Computed values

- wurtzite CdSe (P63mc): GGA-PBEsol lowest optical phonon at the zone centre (negative if imaginary) 33.00 cm⁻¹
- ε-InSe (P-6m2), +1% biaxial strain parallel to (0001): PET-OMAD-S+D3(BJ) (machine-learned potential) lowest optical phonon at the zone centre (negative if imaginary) 24.09 cm⁻¹